Computed values

Q: What does PET-MAD-S 1.6 (machine-learned potential) give for NbGe (Fm-3m)?
A: The volume is 18 Å³ per atom.

Task: estimate the DFT (LDA) result for SnPbO2 (Cm).
Answer: energy of formation -1.2 eV per atom